Calculated properties

* BaGaF5 (space group P2_12_12_1, no. 19), V_{F}, site 4a at 0.12 0.65 0.17: r2SCAN with HSE06 band edges (remark: further charges may be stable) 300 K emission peak width (FWHM) for capture of a VBM hole by the -1 charge state 0.91 eV
* LaCo4B (space group P6/mmm, no. 191), (0001) surface, top layer 3 Co, then LaB2: r²SCAN WF 4.5 eV
* YCu2Ge2 (space group I4/mmm, no. 139), (001) surface, top layer half a plane of Y, then Ge: r²SCAN Δz of surface Y (positive away from the slab center) -0.47 Å
* CuPdSbS3 (space group P2_12_12_1, no. 19), Sb_{Pd}: HSE (+1/-1) charge transition level above the VBM 0.84 eV, (+1/-1) charge transition level below the CBM 0.51 eV
* K2GeF6 (space group P-3m1), F vacancy: HSE (+1/0) charge transition level above the VBM 5.78 eV, (+1/0) charge transition level below the CBM 2.96 eV, (0/-1) charge transition level above the VBM 6.19 eV, (0/-1) charge transition level below the CBM 2.55 eV
* BaLa2Ta2N6 (space group I4/mmm, no. 139), (103) surface, top layer N, then La and N: r²SCAN specific surface energy 1.0 J/m²
* Bi4Cu4S9 (space group Pnma, no. 62), Cl_{S}, site 4c at 0.03 0.25 0.88, in the growth that favours it most: r2SCAN with HSE06 band edges formation energy at the VBM for charge state +1 -0.39 eV, formation energy at the VBM for charge state -1 2.40 eV
* Tb3WO6(BO3) (space group P6_3, no. 173), F_{O}, site 6c at 0.2 0.73 0.67: r2SCAN with HSE06 band edges (remark: further charges may be stable) 300 K emission peak width (FWHM) for capture of a VBM hole by the 0 charge state 0.67 eV
* Ca4Ir0.25Pt0.75O6 (space group R-3c, no. 167), random alloy: r²SCAN avg. NN spacing (Ir–O) 2.03 Å, avg. NN spacing (Pt–O) 2.03 Å
* NaPt3B (space group P6/mmm), (0001) surface, ending in half a plane of Na over 3 Pt: r²SCAN specific surface energy 1.4 J/m²
* LaY0.25V0.75O3 (space group Pnma, no. 62), random alloy: r2SCAN+U formation energy from the elements -3.4 eV atom⁻¹
* Sc2MnRh5B2 (space group P4/mbm, no. 127), (100) surface, top layer Sc, then Rh: r²SCAN WF 4.2 eV
* dicalcium cuprate (space group Immm, no. 71): r²SCAN minimum copper–oxygen bond distance d_min 1.89 Å, minimum calcium–oxygen bond distance d_min 2.31 Å
* cubic diamond (carbon), Cl_{i}, in the growth that favours it most: r2SCAN with HSE06 band edges formation energy for EF in the middle of the band gap 22.98 eV
* Tm(NO3)3 (space group P21/c), (201) surface, ending in 2 O (out of 5 O) over O (out of TmNO2), NO (out of N2O), N (out of N2O), Tm (out of TmNO2), 2 O (out of 5 O), O, 3 O (out of 5 O), NO2 (out of TmNO2), NO (out of N2O), N (out of N2O), TmNO (out of TmNO2), 3 O (out of 5 O) and O: r2SCAN+rVV10 (remark: 4f levels left out) computed surface bandgap Eg 2.68 eV
* SrAu2SnSe4 (space group I222), Sn on Sr's site, in the growth that favours it most: r2SCAN+rVV10 with HSE06 band edges (remark: further charges may be stable) formation energy at the VBM for charge state 0 0.58 eV
* Cu2Al2Te3Se (space group C2, no. 5), (20-1) surface, top layer Te, then Al, from the bulk band edges: r2SCAN+rVV10 ionization energy 5.0 eV
* cubic barium titanate (space group Pm-3m, no. 221): r²SCAN computed Eg^dir 2.28 eV [measured: band gap = 3.41 eV (thermal gap from high-temperature equilibrium conductivity (above 600 C), conductivity minimum vs PO2)]
* Nb3MoO8 (space group Cm, no. 8): r²SCAN Mo local moment 1.25 Bohr magnetons
* SrSi7N10 (space group Pc), interstitial H, in the growth that favours it most: r2SCAN with HSE06 band edges formation energy for EF in the middle of the band gap 1.01 eV
* Sc3PN (space group Cmcm, no. 63), (130) surface, top layer P, then Sc: r²SCAN specific surface energy 1.1 J/m²
* orthorhombic lanthanum chromite, (121) surface, top layer 4 O, then O, from the bulk band edges: HSE ionization energy 6.3 eV
* tetragonal Ba2CoSi2O7: r2SCAN+U minimum silicon–oxygen bond distance d_min 1.60 Å, minimum cobalt–oxygen bond distance d_min 1.99 Å, minimum barium–oxygen bond distance d_min 2.66 Å
* Hf3ZrO8 (space group P-1, no. 2), V_{Zr}: r2SCAN with HSE06 band edges (remark: further charges may be stable) ZPL (e⁻ capture at q = -3) 3.44 eV, relaxation energy for electron capture in charge state -3 1.46 eV, average vibrational quantum for electron capture by a centre of charge -3 56 meV, lower bound on the HR factor for electron capture at charge -3 26.2, classical electron capture barrier for charge state -3 0.67 eV, emission peak energy for radiative electron capture in charge state -3 1.98 eV